Cd2Si2SbPAs2 in C2, No. 5 / PBEsol / hole mass (harmonic mean over directions): 0.113 m_e / shear modulus (Hill average): 31.09 GPa / Young's modulus (Hill average): 80.59 GPa / highest zone-centre vibration of the computed cell: 446.6 cm⁻¹ / energy of mixing from CdSiPAs and CdSiSbAs in the I212121 structure: 0.753 meV/atom / Poisson's ratio (Hill average): 0.296
PbSn5Te6 in C2/m, (010) surface, 6.7 Å film / LDA / work function: 4.7 eV